Task: estimate the HSE06 hybrid DFT result for a complex of tin substituting for hafnium and titanium substituting for hafnium in monoclinic hafnia in P21/c (charge +1, spin 1/2, about C1 symmetry, nucleus: O with 3 Hf at 2.15 to 2.24 Å and 1 Ti at 2.24 Å, 2.83 Å from the atom with the most spin).
Answer: PAW-sphere p spin population of the atom 0.017 electrons